First-principles data

orthorhombic Sn8AuNiSb10 (No. 65) / HSE03 (remark: doubtful: it includes the strain energy of another functional's geometry) / ΔE_mix vs. I4/mmm AuSn4Sb5 and I4/mmm NiSn4Sb5 2.509 meV per atom